Simulation summary

We ran PET-OMAD-S (machine-learned potential) on LiCo2Ge (Fm-3m) and found that its shear modulus (VRH average) is 99.07 GPa, its Hill-averaged Young's modulus is 247.6 GPa, its C11 is 259.2 GPa, its C12 is 117.6 GPa, its C44 is 124.1 GPa and its Hill-averaged Poisson ratio is 0.250. We ran GGA-PBEsol on monoclinic RbKCaSnO4 (P2/m) and found that its low-frequency dielectric constant is 11.7.